Computed values

[PET-MAD, on structures that it relaxed and DFT didn't] NiCuSb2 [#164], (10-10) surface plane (remark: on (10−10), next to Cu, Ni and Sb): MLIP energy of adjacent coadsorbed H2 fragments (MLIP-relaxed structures) = 0.43 eV